Crystal & Space group & Case & Theory & Result & lab value \\
\hline
monoclinic Mg₃As₂ & C2/m & - & SOGGA11 & calculated minimum direct band gap 1.227 eV & Mg3As2 (cubic, Ia-3): band gap 2.6 eV \\
hexagonal ZrW₂ & P6₃/mmc & on the lattice of TiW2 & r2SCAN & calculated band gap Eg 0.00 eV & unstrained ZrW2 (Fd-3m): band gap 0 eV (a metal, no gap) \\